When Si (Fd-3m) with Te on 3.12% of the Si sites (1.5×10²¹ cm⁻³) (periodic array of neutral dopants, at the undoped r2SCAN lattice, no spin-orbit coupling) is calculated with LAK on r²SCAN geometries (remark: the same calculation in HSE06 missed its lab check), the rigid-band conductivity effective mass of the pure host at the same free-electron density is 0.391 m0 and the unscreened ħω_p (undoped host, rigid bands, same electron concentration) is 3.31 eV. When boron-doped 4H-SiC (P6_3mc) containing 1.0×10²¹ cm⁻³ of substitutional B_C (2.08% of that sublattice) (dopants: neutral and periodic, site: quasi-cubic, neighbors: 4 Si, lattice: undoped r2SCAN, site symmetry: 3m, SOC: off) is calculated with TASK on r²SCAN geometries (remark: the same calculation in HSE06 missed its lab check; another form is close in energy, and other methods may prefer it), the optical mass m_opt of the pristine host in the rigid-band approximation (RBA) at equivalent hole doping is 1.02 m0 and the unscreened plasma energy of the undoped host in the rigid-band approximation at the same hole concentration is 1.17 eV. We ran TASK on r²SCAN+rVV10 geometries on Nb-substituted 2H-MoSe2 (P63/mmc, 12.5% of the Mo sublattice, 2.0×10²¹ dopants/cm³) (layered bulk crystal, periodic neutral dopants, pristine r2SCAN+rVV10 cell, no SOC) (remark: the same calculation in HSE06 missed its lab check; the sampled k-points may miss some valleys) and found that its optical mass of the pristine host at the same hole density with compensating jellium is 1.03 m0 and its unscreened plasma energy of the pristine host with as many holes and a uniform compensating background charge is 1.64 eV. We ran DFT (r2SCAN) on Bi-doped Si (Fd-3m, 2.3×10²⁰ cm⁻³, 0.463 at.% substitutional Bi) (periodically doped with neutral impurities, r2SCAN cell parameters from before doping, excluding SOC) (remark: the same calculation in HSE06 missed its lab check) and found that its rigid-band conductivity effective mass of the pure host at the same free-electron density is 0.308 m0 and its unscreened ħω_p (undoped host, rigid bands, same electron concentration) is 1.01 eV. We ran LAK on r²SCAN geometries on 3C-SiC (F-43m) with P on 3.7% of the C sites (1.8×10²¹ cm⁻³) (periodic array of neutral dopants, at the undoped r2SCAN lattice, no spin-orbit coupling) (remark: the same calculation in HSE06 missed its lab check) and found that its rigid-band conductivity effective mass of the pure host at the same free-electron density is 0.388 m0 and its unscreened ħω_p (undoped host, rigid bands, same electron concentration) is 2.52 eV. We ran LAK on r²SCAN geometries on Ga-doped SiGe (F-43m, 2.2×10²⁰ cm⁻³, 0.926% of Ge sites substituted) (ordered alloy, periodic dopants in charge state q = 0, undoped lattice parameters from r2SCAN, w/o SOC) (remark: the same calculation in HSE06 missed its lab check) and found that its optical mass m_opt of the pristine host in the rigid-band approximation (RBA) at equivalent hole doping is 0.304 m0 and its unscreened plasma energy of the undoped host in the rigid-band approximation at the same hole concentration is 0.991 eV. When crystalline SiGe (F-43m) containing 6.25 Sb_Ge impurities per hundred Ge sites (1.5×10²¹ cm⁻³) (ordered alloy, periodic dopants in charge state q = 0, undoped lattice parameters from r2SCAN, w/o SOC) is calculated with LAK on r²SCAN geometries (remark: the same calculation in HSE06 missed its lab check; the sampled k-points may miss some valleys), the Drude effective mass of the pure host with as many conduction electrons on a homogeneous positive background is 0.406 m0 and the unscreened plasma frequency of the undoped host with the same number of electrons in a jellium background is 2.23 eV. We ran LAK on r²SCAN geometries on B-doped Si (Fd-3m, 9.2×10²⁰ cm⁻³, 1.85 at.% substitutional B) (periodically doped with neutral impurities, r2SCAN cell parameters from before doping, excluding SOC) (remark: the same calculation in HSE06 missed its lab check) and found that its optical mass m_opt of the pristine host in the rigid-band approximation (RBA) at equivalent hole doping is 0.387 m0 and its unscreened plasma energy of the undoped host in the rigid-band approximation at the same hole concentration is 1.81 eV. We ran TASK on r²SCAN+rVV10 geometries on 2H-WS2 (P63/mmc) with a substitutional Nb_W density of 3.7×10²⁰ cm⁻³ (2% of the W sublattice) (layered bulk crystal, periodic neutral dopants, pristine r2SCAN+rVV10 cell, no SOC) (remark: the same calculation in HSE06 missed its lab check) and found that its optical mass m_opt of the pristine host in the rigid-band approximation (RBA) at equivalent hole doping is 0.686 m0 and its unscreened plasma energy of the undoped host in the rigid-band approximation at the same hole concentration is 0.860 eV. We ran HSE06 on r²SCAN geometries on Si3Ge:P (host space group P-4m2, [P] = 3.8×10²⁰ cm⁻³, 3.12% of Ge sites) (ordered alloy, periodic dopants in charge state q = 0, undoped lattice parameters from r2SCAN, w/o SOC) (remark: this method missed its lab check; the sampled k-points may miss some valleys) and found that its Drude effective mass of the pure host with as many conduction electrons on a homogeneous positive background is 0.419 m0 and its unscreened plasma frequency of the undoped host with the same number of electrons in a jellium background is 1.11 eV. We ran LAK on r²SCAN geometries on Si (Fd-3m) with Sb on 1.56% of the Si sites (7.7×10²⁰ cm⁻³) (periodic array of neutral dopants, at the undoped r2SCAN lattice, no spin-orbit coupling) (remark: the same calculation in HSE06 missed its lab check) and found that its rigid-band conductivity effective mass of the pure host at the same free-electron density is 0.375 m0 and its unscreened ħω_p (undoped host, rigid bands, same electron concentration) is 1.69 eV. When heavily arsenic-doped silicon (Fd-3m, 3.12% of sites substituted, 1.5×10²¹ cm⁻³) (periodically doped with neutral impurities, r2SCAN cell parameters from before doping, excluding SOC) is calculated with DFT (r2SCAN) (remark: the same calculation in HSE06 missed its lab check), the rigid-band conductivity effective mass of the pure host at the same free-electron density is 0.369 m0 and the unscreened ħω_p (undoped host, rigid bands, same electron concentration) is 2.41 eV. When Sb-doped Si (Fd-3m, 3.9×10²⁰ cm⁻³, 0.781 at.% substitutional Sb) (periodically doped with neutral impurities, r2SCAN cell parameters from before doping, excluding SOC) is calculated with TASK on r²SCAN geometries (remark: the same calculation in HSE06 missed its lab check), the rigid-band conductivity effective mass of the pure host at the same free-electron density is 0.318 m0 and the unscreened ħω_p (undoped host, rigid bands, same electron concentration) is 1.30 eV. When As-doped Si3Ge (P-4m2, 2.08% of Si sites substituted, 7.5×10²⁰ cm⁻³) (ordered alloy, periodic array of neutral dopants, site beside 2 Si and 2 Ge, at the undoped r2SCAN lattice, site symmetry mm2, no spin-orbit coupling) is calculated with LAK on r²SCAN geometries (remark: the same calculation in HSE06 missed its lab check; another form is close in energy, and other methods may prefer it), the rigid-band conductivity effective mass of the pure host at the same free-electron density is 0.456 m0 and the unscreened ħω_p (undoped host, rigid bands, same electron concentration) is 1.51 eV. We ran DFT (r2SCAN) on SiGe (F-43m) with Ga on 3.12% of the Ge sites (7.3×10²⁰ cm⁻³) (ordered alloy, periodic array of neutral dopants, at the undoped r2SCAN lattice, no spin-orbit coupling) (remark: the same calculation in HSE06 missed its lab check) and found that its optical mass m_opt of the pristine host in the rigid-band approximation (RBA) at equivalent hole doping is 0.317 m0 and its unscreened plasma energy of the undoped host in the rigid-band approximation at the same hole concentration is 1.78 eV. We ran LAK on r²SCAN geometries on As-doped Si3Ge (P-4m2, 6.25% of Ge sites substituted, 7.5×10²⁰ cm⁻³) (ordered alloy, periodic dopants in charge state q = 0, undoped lattice parameters from r2SCAN, w/o SOC) (remark: the same calculation in HSE06 missed its lab check) and found that its rigid-band conductivity effective mass of the pure host at the same free-electron density is 0.456 m0 and its unscreened ħω_p (undoped host, rigid bands, same electron concentration) is 1.51 eV.